DFT results

## interface of In0.0625Al0.6875Ga0.25Sb with MgTe0.625Se0.375 on GaSb(110)
HSE06 + spin-orbit coupling results
remark: this method failed a lab check: barrier for electrons
CBM of MgTe0.625Se0.375 relative to In0.0625Al0.6875Ga0.25Sb: -0.016 eV

## interface of β-AlGa0.75In0.25O3 with β-Ga1.75Al0.25O3 on β-Ga1.75Al0.25O3(010)
a dielectric-dependent hybrid + spin-orbit coupling results
remark: this method failed a lab check: barrier for holes
VBM of β-AlGa0.75In0.25O3 relative to β-Ga1.75Al0.25O3: -0.128 eV

## largely disordered LuNi gate on a-ZrO2, with 7 interfacial O atoms per nm²
r2SCAN results
remark: a learned potential made the glass; this method failed its lab check
eWF: 3.490 eV

## LaNi2(111) contact on NiWO4(010)
r2SCAN+rVV10 with HSE06 band edges results
remark: this method failed a lab check: a barrier's change between two metals on one substrate
n-SBH: 0.67 eV
p-SBH: 3.21 eV

## interface of KTaO3 with K0.5Ag0.5Ta0.75Nb0.25O3 on La0.5Y0.5ScO3(001)
a dielectric-dependent hybrid + spin-orbit coupling results
VBM of KTaO3 relative to K0.5Ag0.5Ta0.75Nb0.25O3: -0.314 eV
computed band gap of KTaO3: 3.753 eV
computed band gap of K0.5Ag0.5Ta0.75Nb0.25O3: 3.209 eV

## P63/mmc NiSb(10-10) on C2/c YNbO4(010)
r2SCAN+rVV10 results
shortest nearest-neighbor distance across the interface: 3.12 Å
interfacial dipole shift: -0.14 eV

## Be(0001)/K-terminated KMgF3(001) (cubic perovskite structure)
r2SCAN+rVV10 with HSE06 band edges results
n-SBH: 6.32 eV

## Hf3Cr gate on a-Al2O3
r2SCAN results
remark: a learned potential made the glass; this method failed a lab check: effective work function on HfO₂
eWF: 3.549 eV

## ThOTe(001)/BaTe3(001)
r2SCAN+rVV10 results
ideal work of separation: 0.22 J m⁻²
shortest nearest-neighbor distance across the interface: 3.78 Å
interfacial dipole shift: 0.16 eV

## Ni3S2(21-31) contact on Si2N2O(110)
r2SCAN+rVV10 with HSE06 band edges results
remark: this method failed a lab check: a barrier's change between two metals on one substrate
n-SBH: 4.54 eV
p-SBH: 2.11 eV

## largely disordered AlY on amorphous Al2O3 with 4.5 O/nm² between them
r2SCAN results
remark: a learned potential made the glass
vacuum work function of the separated metal slab: 3.145 eV

## Sn(100)/LiTaO3(10−10) (lithium niobate structure)
r2SCAN+rVV10 with HSE06 band edges results
n-SBH: 1.04 eV

## CrB(010)/TbZn(110)
r2SCAN+rVV10 results
ideal work of separation: 3.96 J m⁻²
shortest nearest-neighbor distance across the interface: 2.29 Å
Φ(CrB) − Φ(TbZn): 0.63 eV

## Si(001)–Sc5Si3 interface, with In segregated at the interface
r2SCAN results
interfacial energy: 0.83 J m⁻²

## AlAs(110)–Sc interface
r2SCAN with HSE06 band edges results
remark: this method failed a lab check: a barrier's change between two contacts on one III–V crystal; this method failed a lab check: a barrier's change between two nitrides or other such compounds on Si or Ge
n-SBH: 0.55 eV
p-SBH: 1.44 eV

## PtTe2(0001)/Dy2O3(110)
r2SCAN+rVV10 results
shortest nearest-neighbor distance across the interface: 2.95 Å
interfacial dipole shift: 0.62 eV

## interface of KNbO3 with SrTi0.5Sn0.5O3 on GdScO3(001)
a dielectric-dependent hybrid + spin-orbit coupling results
VBM of KNbO3 relative to SrTi0.5Sn0.5O3: 0.317 eV
computed band gap of KNbO3: 2.932 eV
computed band gap of SrTi0.5Sn0.5O3: 5.210 eV

## Ni3Sn4(001)/Ag2F(01-11)
r2SCAN+rVV10 results
ideal work of separation: 1.54 J m⁻²
shortest nearest-neighbor distance across the interface: 2.14 Å
Φ(Ni3Sn4) − Φ(Ag2F): -0.28 eV

## P4/mmm NbIr(101) on R-3c Fe2O3(0001)
r2SCAN+rVV10 with HSE06 band edges results
remark: this method failed a lab check: a barrier's change between two metals on one substrate
n-SBH: 0.94 eV
p-SBH: 2.51 eV

## C2/m As2Te3(100) on P63mc GaN(10-10)
r2SCAN+rVV10 with HSE06 band edges results
VBM of As2Te3 relative to GaN: 1.12 eV
CBM of As2Te3 relative to GaN: -1.41 eV

## P-62m Pd2Si(0001) on Cmc21 Rb2S3(110)
r2SCAN+rVV10 results
remark: this method failed a lab check: work of separation
ideal work of separation: 0.70 J m⁻²

## SrBi2Ta2O9(110) with a Li2O(111) overlayer
r2SCAN+rVV10 with HSE06 band edges results
VBM of Li2O relative to SrBi2Ta2O9: 0.86 eV
CBM of Li2O relative to SrBi2Ta2O9: 3.79 eV

## CoSn2(110) contact on BaSi2O5(100)
r2SCAN+rVV10 with HSE06 band edges results
remark: this method failed a lab check: a barrier's change between two metals on one substrate
n-SBH: 2.47 eV
p-SBH: 4.21 eV

## Ga2AsP(001) [zincblende (100)] with a CuBr(100) overlayer, fit 4
r2SCAN+rVV10 with dielectric-dependent hybrid r2SCAN band edges results
remark: not checked against measurements
VBM of CuBr relative to Ga2AsP: -0.14 eV
CBM of CuBr relative to Ga2AsP: 0.69 eV

## Co_Ti at the Ti5Si3(0001)/Si(111) interface, impurity sheet density 1.95×10¹⁴ cm⁻²
HSE06 results
remark: another sort of site lies lower; a nearly equal site gives another shift; the contact is strongly strained; an idealized interface; the same calculation in r2SCAN failed its lab check
E_rel of the interface interstitial vs. the main interface site: -0.46 eV
energy with respect to the main interfacial site when replacing titanium in the first atomic layer of Ti5Si3: 0.00 eV

## MoNi3 on InAs(001)
r2SCAN with HSE06 band edges results
remark: this method failed its lab check
n-SBH: -0.40 eV
p-SBH: 0.65 eV

## Ta2Si(101)/NiB(111)
r2SCAN+rVV10 results
ideal work of separation: 4.28 J m⁻²
shortest nearest-neighbor distance across the interface: 2.05 Å
Φ(Ta2Si) − Φ(NiB): -1.31 eV

## a-Zr0.6Ge0.4O2/4H-SiC interface
dielectric-dependent PBE0 results
remark: a learned potential made the glass
computed energy gap of the insulator: 6.122 eV

## NiS(02-21)/RuSi(110)
r2SCAN+rVV10 results
remark: this method failed a lab check: work of separation
ideal work of separation: 2.15 J m⁻²

## Ta2AlC(0001)/Si3Ge(112) [diamond structure (110)]
r2SCAN+rVV10 results
remark: this method failed a lab check: work of separation
ideal work of separation: 4.12 J m⁻²

## largely disordered CaMo gate on a-HfSiO4, with 7 interfacial O atoms per nm²
r2SCAN results
remark: a learned potential made the glass
vacuum work function of the separated metal slab: 2.714 eV

## HfS2 on ZrNCl
r2SCAN+rVV10 with HSE06 band edges results
remark: this method failed a lab check: barrier for holes
VBM of ZrNCl relative to HfS2: -0.507 eV